DFT results

compound; symmetry; case; theory; remark; result
amorphous SiO2 with 4.1 OH per nm²; -; "Cl atom (in Cl3Nb; bonded to Nb; accepting an H bond from O; Cl-Nb 2.34 Å; one of 2 alike) of the adsorbed product of the step O-H* + O-NbCl4* → (O)2NbCl3* + HCl (earlier: NbCl5 binds at O-H and loses Cl as HCl), coverage 0.69 per nm²"; HSE06 ΔSCF on r2SCAN+rVV10 geometries; "not checked against measurements; one small patch, and a learned potential made the glass; the surface is metastable, as it has a lower form; the product may have lower forms"; Cl 2p3/2 CLS relative to gas-phase NbCl5 (Cl bonded to Nb, averaged over 5 atoms) -0.50 eV
Ge; -; substitutional Al adjacent to substitutional In, net spin 1 μB at charge -1 and 0 μB at charge -2; DD-r2SCAN; "the pair isn't bound at some charges; such values missed their lab check"; "lattice relaxation energy in charge state -1, starting from the relaxed structure of charge state -2 0.11 eV; dimensionless Huang–Rhys coupling constant S for the defect relaxing in charge state -1 from its charge -2 geometry 7.9; effective harmonic phonon energy of the q = -1 potential energy curve in the -1/-2 configuration coordinate diagram 14 meV; lattice relaxation energy in charge state -2, starting from the relaxed structure of charge state -1 0.15 eV; dimensionless Huang–Rhys coupling constant S for the defect relaxing in charge state -2 from its charge -1 geometry 8.9; effective harmonic phonon energy of the q = -2 potential energy curve in the -1/-2 configuration coordinate diagram 17 meV"
tetragonal GeO2; -; Ta substitutional on Ge, net spin 0 μB at charge +1 and 1 μB at charge 0; r²SCAN; "one charge would lose its carrier to a band; such energies were too low in their lab check"; "E_opt (vertical), electron photoionization to the conduction band from charge 0 0.43 eV; Eem for hole capture at q = 0 (vertical, if radiative) 2.07 eV"
bare tetragonal SrTiO3(001), SrO-ended; -; ordered monolayer of the carboxylic acid C19H38O2 (R-COOH → RCOO* + H*, R = octadecyl, H* on a surface anion), 4.95 molecules per nm², 3 per cell; rev-vdW-DF2; -; "number of tail bonds in the gauche conformation 0 per cell; average number of molecule–surface bonds 3 per molecule; mean bond length between adsorbate O and surface Sr 2.61 angstrom"
added nitrogen atom in amorphous W64B20N16; -; in one cell, at the most stable site, with nearby atoms W 2.00, W 2.05, W 2.12, W 2.13, W 2.23 Å away; r²SCAN; a learned potential made the glass; "Bader effective charge of N -1.51 e; estimated partial volume per N atom 7.1 Å3; max. host atom displacement (W moves most) 0.33 angstrom"
A-La2O3; -; H in an interstitial position, charge -1, D3d symmetry, local vibrational mode: the highest of 3, 2-fold degenerate; r²SCAN; -; "harmonic wavenumber ν̃ 989 cm^-1; harmonic vibrational frequency (70-site supercell, single k-point) 997 cm^-1; harmonic wavenumber with deuterium substituted for the hydrogen atom of the defect 723 cm^-1"
rutile TiO2; -; Ir substitutional on Ti, net spin 2 μB at charge +1 and 1 μB at charge 0; HSE06; "depends on the cell's size; such barriers missed their lab check, and real ones can be far lower"; "classical e⁻ capture barrier (CCD curve crossing, q_initial = +1) 0.58 eV; ΔEb for e⁻ capture (Marcus), initial charge state +1 0.47 eV"
Al3Ru2; I4/mmm; Ti diffusion via vacancies, on Ru's site, paired with a vacancy of Ru; optB86b-vdW on r2SCAN geometries; "not checked against measurements; a structure wasn't relaxed in its final electronic state; an upper bound; activation energies built on it missed their lab check"; "barrier to migration parallel to the (001) plane 2.99 eV; upper bound on the 3D migration barrier 7.76 eV; highest saddle-point energy for solute jumps, relative to the most stable solute–vacancy pair 1.78 eV"
reaction Rh(EtCp)(chd)(g) + 7 NH3(g) → Rh(s) + C6H6(g) + 7 HCN(g) + 25/2 H2(g); -; chd: 1,3-cyclohexadiene; rev-vdW-DF2; this method missed its lab check, putting depositions too far uphill; "ΔE_elec of reaction 15.12 eV; Gibbs free energy change at 200 °C for gaseous reactants and products each at 1 bar 4.20 eV; Gibbs free energy change at 300 °C for gaseous reactants and products each at 1 bar 2.52 eV; Gibbs free energy change at 400 °C for gaseous reactants and products each at 1 bar 0.82 eV"
the aqueous half-reaction [TeO2(OH)4]²⁻ + 2 H⁺ + 2 e⁻ ⇌ [TeO3]²⁻ + 3 H2O; -; -; ωB97M-V/SMD//B3LYP-D4 with no outer waters; "this method missed its lab check; the method's mean absolute error on like measurements is 0.49 V"; standard electrode potential relative to the standard hydrogen electrode (SHE) 0.95 V
AlN; P6_3mc; (10-10) cleavage through a layer of substitutional Cd on Al sites, wurtzite structure, 1.62 Cd per nm² or 1 per 4 primitive cells of the plane, neutral cell, cut between atomic planes 1.79 Å apart, with Al and N outermost on both sides; r2SCAN+rVV10 on r2SCAN geometries; not checked against measurements; "change in unrelaxed cleavage energy per Cd atom with respect to the pristine crystal -1.96 eV; ideal cleavage strength (rigid separation, estimated at the opening where the r2SCAN stress peaks) 42.1 GPa; relative shift of the maximum traction from the pure-crystal value, estimated at the opening of maximum traction in r2SCAN -7.2 %"
MgZnO2:W (Pmc2₁, No. 26) with W substituting for 3.12% of the Mg (6.6×10²⁰ cm⁻³); -; ordered alloy, periodic array of neutral dopants, at the undoped r2SCAN lattice, site symmetry m, no spin-orbit coupling; r²SCAN; "not checked against measurements; another form is close in energy, and other methods may prefer it"; "dopant-induced energy shift of the lowest level arising from conduction-band-edge splitting in the majority-spin channel -0.563 eV; spectral weight of the lowest majority-spin level of the split conduction band minimum 29 %; shift ΔE of the second-lowest CBM-derived majority-spin level upon doping -0.518 eV; spectral weight of the second-lowest component of the split conduction band edge, spin majority 17 %; change on doping of the energy of the third-lowest level split off the conduction band edge, majority-spin channel 0.317 eV; spectral weight of level 3 (third-lowest in energy) of the split conduction band edge, majority spin 53 %"
amorphous mixed oxide of indium, gallium and zinc in the atomic proportions 3:2:1; -; In atom (bonded to 6 O at 2.03 to 2.48 Å), defect-free, quenched sample 5; r2SCAN with semicore states; "such values missed their lab check, which had only other elements; a learned potential made the glass"; C_Q(¹¹⁵In) 310 MHz
4H-polytype SiC(0001) with every topmost Si atom bearing one OH; -; ordered monolayer of the aminosilane C6H17NSi (O-H* + R-SiMe2(NMe2) → O-SiMe2R* + HNMe2, R = ethyl), 2.44 molecules per nm², 1 per cell; optB88-vdW on rev-vdW-DF2 geometries; "this kind of calculation missed its lab check; on the hexagonally stacked one of this polytype's two terraces; such changes were mostly too negative; the uncoated slab has two close forms, which differ in work function"; vacuum level shift ΔE_vac on coating, excluding band bending -0.17 eV
amorphous In-Ga-Zn oxide (In:Ga:Zn = 10:1:1); -; "O atom (bonded to 4 In; to 3 In without the defect; 3.80 Å from the defect) at an O vacancy with one H 2.1 Å away (charge -1; as H on metal; the missing O was bonded to 3 In and 1 Zn; the metals nearest to the vacant site are In at 1.6 Å, In at 1.8 Å, Zn at 2.4 Å, In at 2.8 Å and In at 3.5 Å)"; r²SCAN; "such values missed their lab check; a learned potential made the glass; it may ionize in a larger cell; metals trap two of the electrons, and in HSE06 such forms are almost never as stable as charge +1"; "C_Q(¹⁷O) 2.71 MHz; EFG asymmetry parameter η 0.80"
amorphous In2O3; -; "8 non-hydroxyl O atoms (those within 4 Å of the defect) at interstitial H (charge -1; as a hydroxyl; nearest metals In at 2.7 Å, In at 2.8 Å, In at 2.9 Å, In at 3.2 Å and In at 3.7 Å)"; r²SCAN; "not checked against measurements; a learned potential made the glass; metals trap two of the electrons, and in HSE06 such forms are almost never as stable as charge +1; without the cell's charged background, about 0.2 eV higher per unit of positive charge"; mean O 1s ΔBE (initial state, same atoms, defective minus defect-free) 0.03 eV
InP; F-43m; periodically ordered alloy containing 1 Bi_P per 8 P lattice sites, neutral In8P7Bi cell of symmetry F-43m, in tension along [111], other stresses relaxed; RPBE; -; "true tensile stress at 13.3% strain 7.64 GPa; true tensile stress at 15% strain 7.44 GPa"
elementary step AlHI2* + * → AlI2* + H* on NiAl(100) with Al termination; -; -; rev-vdW-DF2; this method missed its lab check; "forward activation barrier from the adsorbed reactant 0.34 eV; ETS relative to the gas-phase reactant -2.59 eV"
VN; Fm-3m; in tension along [100], other stresses relaxed; RPBE; "not checked against measurements; in r2SCAN the structure is unstable, or nearly so, even before it's strained; earlier instabilities weren't tested"; nominal tensile strain at the stress maximum 15 %
the reaction Ni(iPr-dad)2(g) + 6 N2H4(g) → Ni(s) + 16 HCN(g) + 20 H2(g); -; iPr-dad: 1,4-diisopropyl-1,4-diazabutadiene; r2SCAN+rVV10//rev-vdW-DF2; this method missed its lab check, putting depositions too far uphill; "ΔE_elec of reaction 27.19 eV; Gibbs free energy change at 200 °C for gaseous reactants and products each at 1 bar 2.05 eV; Gibbs free energy change at 300 °C for gaseous reactants and products each at 1 bar -2.04 eV; Gibbs free energy change at 400 °C for gaseous reactants and products each at 1 bar -6.19 eV"
the reactant complex of the gas-phase ligand exchange Co(tmeda)Cl2 + Al(C2H5)3 → Co(tmeda)(C2H5)Cl + Al(C2H5)2Cl; -; "quartet; tmeda: tetramethylethylenediamine"; PW6B95-D3(BJ)//ωB97X-D3(BJ); not checked against measurements; enthalpy at 298 K with respect to the infinitely separated reactants -84.0 kJ/mol
the transition state of the gas-phase protolysis MoF5 + H2O2 → Mo(OOH)F4 + HF; -; doublet path; ωB97X-D3(BJ); -; "magnitude of the imaginary wavenumber 726 cm^-1; net charge of the first reactant fragment from Hirshfeld population analysis -0.04 e; spin density summed over the first reactant's atoms 0.98"
amorphous Ga-Zn oxide (Ga:Zn = 5:1); -; "O atom (bonded to 3 Ga; 3.90 Å from the defect) at interstitial H (charge +1; as a hydroxyl; nearest metals Ga at 2.4 Å, Ga at 2.5 Å, Ga at 2.5 Å, Zn at 3.0 Å and Ga at 3.1 Å)"; r²SCAN; "such values missed their lab check; a learned potential made the glass"; "C_Q(¹⁷O) 6.18 MHz; EFG asymmetry parameter η 0.49"
Bi at the Σ17 (530)[001] symmetric tilt grain boundary in bcc Mo; -; most stable site, one solute atom per 0.87 nm²; r²SCAN; -; "shortest Bi-Mo distance from the solute 2.79 angstrom; Bader charge of the Bi solute -0.31 e; Voronoi volume of the Bi solute 19.1 Å3"